Simulation summary

## Sr2GeO4(001) [Fddd], 2 O termination above Sr2Ge
r2SCAN results
surface energy σ: 0.76 J/m²

## Ca3SiO [Imma], Ho on Ca's site, site 4e at 0 0.25 0.04, in the growth that favours it most
r2SCAN with HSE06 band edges results
ΔE_f(q = +1) with the Fermi energy at the VBM: -0.13 eV
ΔE_f(q = 0) with the Fermi energy at the VBM: 0.46 eV